{"formula": "(101)-oriented alpha-cristobalite SiO2 with 4.9 Q3 Si-OH surface sites per nm²", "case": "band of the O-H stretch of OH bonded to Hf (one mode per cell) at the reacting site before the step O-HfCl2(OH)* + H2O → O-HfCl(OH)2* + HCl (earlier: HfCl4 binds at O-H and loses Cl as HCl, then H2O replaces the grafted group's Cl with OH, releasing HCl), slab model with a cell area of 1.6 nm²", "xc": "rev-vdW-DF2", "remark": "not checked against measurements", "out-of-plane IR intensity per cell [km/mol]": 22}
{"formula": "a-InGaZnO4 terminated by OH at an areal density of 6.9 nm⁻²", "case": "band of the O-C stretch of CH2 bonded to C and O (mixed with the C-C stretch of CH3 bonded to C; 2 modes per cell) at the reacting site after the step O-H* + Si(OEt)4 → O-Si(OEt)3* + EtOH, slab model with a cell area of 1.2 nm²", "xc": "rev-vdW-DF2", "remark": "not checked against measurements; one small patch, and a learned potential made the glass; the product may have lower forms", "out-of-plane IR intensity per cell [km/mol]": 71}
{"formula": "hydroxylated α-Al2O3(0001), with 15.3 bridging OH per nm²", "case": "band of the bend of CH bonded to two C and Ru (mixed with the C-C stretch of CH bonded to two C and Ru; the 4th highest in wavenumber of 7 such; 2 modes per cell) at the reacting site after the step Ru(chd)(CO)3 → Ru(chd)(CO)2* + CO (chd = 1,3-cyclohexadiene), 1.4 nm² cell", "xc": "rev-vdW-DF2", "remark": "not checked against measurements; the product may have lower forms", "out-of-plane IR intensity per cell [km/mol]": 2.0}
{"formula": "clean Si0.5Ge0.5(001) (2 × 1)", "case": "band of the scissor of BH2 bonded to Si (one mode per cell) at the reacting site after the step BH3(g) → BH2* + H* (at the two atoms of one dimer (bare Si and bare Si)), slab model with a cell area of 2.5 nm²", "xc": "r2SCAN+rVV10", "remark": "not checked against measurements; the product may have lower forms", "out-of-plane IR intensity per cell [km/mol]": 12}